First-principles data

We ran DFT-r2SCAN on Cu$_{5}$Pt$_{6}$Si in #71 and found that its free-carrier plasma energy without interband screening is 5.88 eV, its smallest principal Drude plasma energy ħω_p is 5.38 eV, its −ε$_{1}$/ε$_{2}$ at 633 nm is 0.20, its total solar absorptance of an opaque surface is 35 %, its visible light transmittance of a 10 nm film is 23 % and its spectral width of the hyperbolic regime is 0.00 eV.

When Al$_{3}$Y$_{2}$Si in #25 is calculated with DFT-r2SCAN, the free-carrier plasma energy without interband screening is 3.62 eV, the smallest principal Drude plasma energy ħω_p is 3.02 eV, the lowest bulk plasmon energy is 14.47 eV, the −ε$_{1}$/ε$_{2}$ at 633 nm is 0.02, the total solar absorptance of an opaque surface is 46 % and the visible light transmittance of a 10 nm film is 22 %.

We ran DFT-r2SCAN on NiMgSi$_{3}$ in #65 and found that its free-carrier plasma energy without interband screening is 4.81 eV, its smallest principal Drude plasma energy ħω_p is 2.27 eV, its lowest bulk plasmon energy is 17.89 eV, its total solar absorptance of an opaque surface is 43 %, its visible light transmittance of a 10 nm film is 23 % and its spectral width of the hyperbolic regime is 0.00 eV.

We ran DFT-r2SCAN on Pd$_{7}$Y$_{3}$Si$_{4}$ in #12 and found that its free-carrier plasma energy without interband screening is 2.80 eV, its smallest principal Drude plasma energy ħω_p is 2.31 eV, its lowest bulk plasmon energy is 15.68 eV, its −ε$_{1}$/ε$_{2}$ at 633 nm is 0.04, its total solar absorptance of an opaque surface is 44 % and its visible light transmittance of a 10 nm film is 28 %.

When Ni2AuAl in P4/mmm is calculated with DFT-r2SCAN, the free-carrier plasma energy without interband screening is 2.81 eV, the smallest principal Drude plasma energy ħω_p is 2.59 eV, the lowest bulk plasmon energy is 15.33 eV, the −ε$_{1}$/ε$_{2}$ at 633 nm is 0.40, the total solar absorptance of an opaque surface is 37 % and the visible light transmittance of a 10 nm film is 23 %.

We ran DFT-r2SCAN on Pd$_{2}$YbGe$_{2}$ in #139 and found that its free-carrier plasma energy without interband screening is 4.60 eV, its smallest principal Drude plasma energy ħω_p is 4.54 eV, its lowest bulk plasmon energy is 14.84 eV, its −ε$_{1}$/ε$_{2}$ at 633 nm is 0.65, its total solar absorptance of an opaque surface is 38 % and its visible light transmittance of a 10 nm film is 47 %.

When Pt$_{2}$Rh$_{3}$Fe$_{2}$ in #65 is calculated with DFT-r2SCAN, the free-carrier plasma energy without interband screening is 5.59 eV, the smallest principal Drude plasma energy ħω_p is 2.41 eV, the −ε$_{1}$/ε$_{2}$ at 633 nm is 0.62, the total solar absorptance of an opaque surface is 24 %, the visible light transmittance of a 10 nm film is 13 % and the spectral width of the hyperbolic regime is 0.00 eV.

We ran r2SCAN+rVV10 on BaLa4Se5 in C2/m and found that its free-carrier plasma energy without interband screening is 3.89 eV, its smallest principal Drude plasma energy ħω_p is 3.28 eV, its lowest bulk plasmon energy is 11.25 eV, its total solar absorptance of an opaque surface is 50 %, its visible light transmittance of a 10 nm film is 72 % and its spectral width of the hyperbolic regime is 0.00 eV.

When Cu$_{3}$CeLi$_{4}$F$_{12}$ in #204 is calculated with r2SCAN+U, the free-carrier plasma energy without interband screening is 0.16 eV, the onset of interband transitions is 4.67 eV, the total solar absorptance of an opaque surface is 94 %, the visible light transmittance of a 10 nm film is 99 % and the average interband contribution to Im(ε) in the 800–2500 nm range is 0.00.

When Al$_{7}$Au$_{4}$Sr$_{3}$ in #12 is calculated with DFT-r2SCAN, the free-carrier plasma energy without interband screening is 3.72 eV, the smallest principal Drude plasma energy ħω_p is 2.41 eV, the lowest bulk plasmon energy is 13.14 eV, the −ε$_{1}$/ε$_{2}$ at 633 nm is 0.43, the total solar absorptance of an opaque surface is 33 % and the visible light transmittance of a 10 nm film is 23 %.

We ran DFT-r2SCAN on Ir$_{5}$NbMg$_{2}$B$_{2}$ in #127 and found that its free-carrier plasma energy without interband screening is 3.58 eV, its smallest principal Drude plasma energy ħω_p is 3.06 eV, its lowest bulk plasmon energy is 9.35 eV, its total solar absorptance of an opaque surface is 48 %, its visible light transmittance of a 10 nm film is 23 % and its spectral width of the hyperbolic regime is 0.00 eV.

When AlZn$_{2}$Pd$_{5}$ in #139 is calculated with DFT-r2SCAN, the free-carrier plasma energy without interband screening is 5.19 eV, the smallest principal Drude plasma energy ħω_p is 4.86 eV, the −ε$_{1}$/ε$_{2}$ at 633 nm is 0.39, the total solar absorptance of an opaque surface is 36 %, the visible light transmittance of a 10 nm film is 24 % and the spectral width of the hyperbolic regime is 0.00 eV.